First-principles data

DFT (PBE) gives the (100) face of tetragonal HfO₂ (thickness t = 3.6 Å) an average distance from each atom to its closest neighbor of 2.003 Å, a slab thickness d between the centres of the outermost atoms of 1.902 Å and a shortest interatomic contact of 2.003 Å.

DFT (PBEsol) predicts that the (100) face of CN₂Nb₄ [I-4m2, no. 119] (thickness t = 8.8 Å) has an average distance from each atom to its closest neighbor of 2.113 Å, a slab thickness d between the centres of the outermost atoms of 6.914 Å and a shortest interatomic contact of 2.043 Å.